First-principles data

BC2N in P2221, +2% [001] uniaxial strain, lateral dimensions fixed by DFT-PBEsol → lowest optical phonon frequency at Γ (imaginary shown as negative) 681.2 cm^-1, average ε∞ 5.708
BiFO2Sr, isolated sheet by DFT (LDA) → calculated smallest direct gap 1.385 eV